a mean-field microkinetic model on RPBE//rev-vdW-DF2 (worse than guessing on published processes) predicts that thermal ALD of Cu on Cu(111) from Cu(P(CH3)3)Cp, then CH3CH2I, then H2 (doses: 10 Pa for 2 s then 100 Pa for 10 s then 100 Pa for 10 s, with 5 s purges) (remark: this model missed its lab check; the precursor already loosens a ligand as it lands; the model has no sink for the precursor's carbon, so any that stays limits growth; no growth of Cu; that may be false, as this functional puts deposition too far uphill) has a net growth per cycle (GPC) of Cu at 100 °C of 0.00 atoms/nm², a net growth per cycle (GPC) of Cu at 200 °C of 0.00 atoms/nm² and a net growth per cycle (GPC) of Cu at 300 °C of -0.036 atoms/nm².